When orthorhombic MgAl (Pmma, #51) is calculated with DFT (PBEsol), the theoretical band gap E$_g$ is 0.0 eV. As measured, MgAl (phase not stated) has a band gap of 0 eV (metallic, no gap).